Calculated properties

At the r2SCAN-L level, the (010) surface of CuGe2As3 (Imm2) (5.9 Å film) shows a density of states within about 0.2 eV of the Fermi energy of 0.229 states/eV per atom.
According to hybrid DFT (HSE06), the (100) surface of tantalum cobalt silicide (Ta₂CoSi₂) (C2/m, No. 12) (8.4 Å film) has a density of states within about 0.2 eV of the Fermi energy of 0.342 states/eV per atom.
At the DFT (PBEsol) level, the (110) surface of Ti₂MoMn₃ intermetallic (P4/mmm, No. 123) (6.2 Å film) shows a density of states within about 0.2 eV of the Fermi energy of 1.094 states/eV per atom, a near-E_F spin polarization of -33.98 % and a maximum local spin moment of 2.026 Bohr magnetons.
According to DFT (PBEsol), the (010) surface of tungsten indium oxide (WInO₄) (Cmmm, No. 65) (3.5 Å film) has a density of states within about 0.2 eV of the Fermi energy of 0.519 states/eV per atom.
At the hybrid DFT (HSE06) level, the (110) surface of titanium telluride (Ti₃Te₄) (C2/m, No. 12) (10.7 Å film) shows a density of states within about 0.2 eV of the Fermi energy of 0.345 states/eV per atom.
According to DFT (PBEsol), a (110) film of Sc₂NiGa intermetallic (about 9 Å thick (on the ordered crystal's own axes), with Pd for the outermost Ni) has a density of states within about 0.2 eV of the Fermi energy of 0.772 states/eV per atom.
According to hybrid DFT (HSE06), Ti₃WNi₂ intermetallic (P4/mmm, No. 123) has a density of states within about 0.2 eV of the Fermi energy of 0.703 states/eV per atom.
At the WC level, the (110) surface of Rh3Cu7 (C2/m) (3.5 Å film) shows a density of states within about 0.2 eV of the Fermi energy of 1.338 states/eV per atom.
At the MGGAC level, Au2Ga2Sb (P63/mmc) shows a density of states within about 0.2 eV of the Fermi energy of 0.328 states/eV per atom.
At the DFT (r2SCAN) level, a (010) film of Zr₂ZnAl intermetallic (about 8 Å thick (on the ordered crystal's own axes), with Sn for the outermost Al) shows a density of states within about 0.2 eV of the Fermi energy of 0.973 states/eV per atom.
According to r2SCAN+SOC, zirconium niobium nitride (ZrNb₂N) (P4/nmm, No. 129) has a density of states within about 0.2 eV of the Fermi energy of 0.674 states/eV per atom.
According to r2SCAN+D3(BJ)-ATM, the (101) surface of ZrV₂Ga₄ intermetallic (I4/mmm, No. 139) (4.0 Å film) has a density of states within about 0.2 eV of the Fermi energy of 0.935 states/eV per atom.
According to rev-vdW-DF2, a (111) film of YSn₃ intermetallic (about 11 Å thick) (remark: doubtful) has a density of states within about 0.2 eV of the Fermi energy of 0.631 states/eV per atom.
At the SG4 level, the (100) surface of barium zinc bismuth antimonide (BaZnBiSb) (I4/mmm, No. 139) (11.3 Å film) shows a density of states within about 0.2 eV of the Fermi energy of 0.436 states/eV per atom.
According to vdW-DF3-opt2, the (11-20) surface of LaIrAl2 (R3m) (4.4 Å film) has a density of states within about 0.2 eV of the Fermi energy of 0.800 states/eV per atom.
At the hybrid DFT (HSE06) level, the (112̄0) surface of PtNi₂Cu₃ intermetallic (P6̄m2, No. 187) (3.9 Å film) shows a density of states within about 0.2 eV of the Fermi energy of 0.287 states/eV per atom, a near-E_F spin polarization of 0.64 % and a maximum local spin moment of 1.063 Bohr magnetons.
According to WC, strontium gallium nitride (SrGaN) (P4/nmm, No. 129) has a density of states within about 0.2 eV of the Fermi energy of 0.172 states/eV per atom.
At the DFT (PBEsol) level, the (110) surface of Au₃Ag₂ intermetallic (P4/m, No. 83) (9.0 Å film) (remark: doubtful) shows a density of states within about 0.2 eV of the Fermi energy of 0.330 states/eV per atom.
At the hybrid DFT (HSE06) level, the (111) surface of scandium tin nitride (Sc₆Sn₂N) (Fm3̄m, No. 225) (5.1 Å film) shows a density of states within about 0.2 eV of the Fermi energy of 0.757 states/eV per atom.
At the hybrid DFT (HSE06) level, the (101) surface of Ir5InGa4 (P4/mmm) (11.8 Å film) (remark: doubtful) shows a density of states within about 0.2 eV of the Fermi energy of 0.267 states/eV per atom.
According to TASK, AgAl intermetallic (P4/nmm, No. 129) has a density of states within about 0.2 eV of the Fermi energy of 0.319 states/eV per atom.
According to DFT (PBEsol), a (110) film of IrIn₂ intermetallic (about 9 Å thick, with Sn for the outermost In) (remark: doubtful) has a density of states within about 0.2 eV of the Fermi energy of 0.562 states/eV per atom.
According to DFT (r2SCAN), the (11-20) surface of CrMo2CN2 (P-6m2) (7.0 Å film) has a density of states within about 0.2 eV of the Fermi energy of 0.455 states/eV per atom.
According to optB88-vdW, FePt₂Ni₂ intermetallic (R3m, No. 160) has a density of states within about 0.2 eV of the Fermi energy of 1.234 states/eV per atom, a near-E_F spin polarization of -65.47 % and a maximum local spin moment of 2.853 Bohr magnetons.
According to DFT (r2SCAN), the (100) surface of Ir₅Rh₄ intermetallic (I4/mmm, No. 139) (8.1 Å film) (remark: doubtful) has a density of states within about 0.2 eV of the Fermi energy of 1.328 states/eV per atom.
According to GAM, the (11-20) surface of SrNiCuSi (P-6m2) (6.1 Å film) has a density of states within about 0.2 eV of the Fermi energy of 0.790 states/eV per atom.
At the DFT (PBEsol) level, the (101) surface of hafnium copper phosphide (Hf₄CuP) (P4/mcc, No. 124) (8.1 Å film) shows a density of states within about 0.2 eV of the Fermi energy of 0.948 states/eV per atom.
According to hybrid DFT (HSE06), BaAu₂InBi intermetallic (I4̄m2, No. 119) has a density of states within about 0.2 eV of the Fermi energy of 0.434 states/eV per atom.
According to hybrid DFT (HSE06), the (100) surface of Ag₃CuIn intermetallic (Pnma, No. 62) (7.0 Å film) has a density of states within about 0.2 eV of the Fermi energy of 0.270 states/eV per atom.
According to DFT (PBEsol), the (11-20) surface of RuRhCoAl3 (P3m1) (4.1 Å film) has a density of states within about 0.2 eV of the Fermi energy of 1.001 states/eV per atom, a near-E_F spin polarization of -42.08 % and a maximum local spin moment of 1.160 Bohr magnetons.
At the DFT (PBEsol) level, RuPt₅ intermetallic (P4/mmm, No. 123) shows a density of states within about 0.2 eV of the Fermi energy of 1.397 states/eV per atom.
According to DFT (r2SCAN), the (100) surface of V₄WRu intermetallic (Cmmm, No. 65) (10.5 Å film) has a density of states within about 0.2 eV of the Fermi energy of 0.825 states/eV per atom.